## (100)-oriented Ir<sub>8</sub>Cu surface in I4/mmm, #139, d<sub>slab</sub> = 8.1 Å
r2SCAN meta-GGA results
γ<sub>surf</sub>: 3.0 J m-2

## L12 Pt<sub>3</sub>In, Bi<sub>Pt</sub>, doped with 16.7% bismuth
LAK results
electronic DOS in a window of about ±0.4 eV centered on the Fermi energy: 0.417 states/eV per atom